{"compound": "CdHfNi4", "space_group": "F-43m", "method": "HSE06", "softest optical mode frequency at q = 0 (negative if unstable) [cm⁻¹]": 107.5}
{"compound": "AuCa2IO2", "space_group": "R-3m", "method": "MACE-MPA-0 (machine-learned potential)", "remark": "without LO-TO splitting", "highest phonon wavenumber at q = 0 (without LO–TO splitting) [cm⁻¹]": 521}
{"compound": "C7H7ClO4", "space_group": "P-1", "system": "under 1 GPa pressure", "method": "PET-MAD-S 1.6+D3(BJ) (machine-learned potential)", "remark": "without LO-TO splitting", "highest phonon wavenumber at q = 0 (without LO–TO splitting) [cm⁻¹]": 3591}
{"compound": "Ca2In", "space_group": "Cmcm", "method": "HSE06", "remark": "doubtful", "density of states N(E) averaged over approximately E_F ± 0.2 eV [states/eV per atom]": 0.592}